Computed values

* m-hafnium(IV) oxide, pair made of a C-on-O substitution and a N-on-O substitution (C$_{O}$–N$_{O}$), charge 0, spin 1/2, on the O site with 4 Hf at a mean 2.20 Å and the O site with 3 Hf at a mean 2.08 Å, about C1 symmetry, nucleus: Hf with 6 O at 2.02 to 2.36 Å and 1 C at 2.31 Å, 2.31 Å from the atom with the most spin: DD-PBE0 on HSE06 geometries (remark: this charge is never the stable one; the isotropic part lacks core polarization) Hf-177 isotropic HFCC -25.8 MHz, b(¹⁷⁷Hf) in A∥ = a + 2b 1.89 MHz